Computed values

According to SCAN+rVV10, MgKSbCl6 (11-20) (space group #149) (6.7-Å-thick slab) has an electron affinity (EA) of 3.43 eV.
At the HSE06 level, orthorhombic AISe (010) (8.5-Å-thick slab) shows an electron affinity (EA) of 4.25 eV.
At the r2SCAN level, GeSi4 (101) (space group #141) (11.5 Å layer with hydrogen surface passivation) shows an electron affinity (EA) of 3.56 eV.
According to r2SCAN, a (110) film of CsSnS3 (about 7 Å thick, with Te for the outermost S) has an electron affinity (EA) of 3.20 eV.
At the r²SCAN+D3(BJ) level, a two-dimensional structure of Mo2WSe6 (space group #8) (N = 2 layers) (remark: doubtful) shows an electron affinity (EA) of 3.89 eV.
According to SCAN, antifluorite dilithium sulfide (110) (22.1-Å-thick slab) has an electron affinity (EA) of 1.73 eV.
According to HSE06, GaCsSe2 (100) (space group #15) (10.5-Å-thick slab) has an electron affinity (EA) of 2.36 eV.
According to PBEsol, Cd2OS (110) (space group #36) (3.5-Å-thick slab) has an electron affinity (EA) of 4.04 eV.
At the PBEsol level, ZnCdMg2Se4 (100) (space group #121) (5.9-Å-thick slab) shows an electron affinity (EA) of 4.92 eV.
According to HISS+SOC, Zn2CdSTe2 (010) (space group #44) (12.8-Å-thick slab) has an electron affinity (EA) of 3.66 eV.
According to r²SCAN+rVV10, NiY2F8 (110) (space group #12) (11.0-Å-thick slab) has an electron affinity (EA) of 2.15 eV.
At the PBEsol level, Ge3Si (110) (space group #11) (10.1 Å layer with hydrogen surface passivation) shows an electron affinity (EA) of 3.41 eV.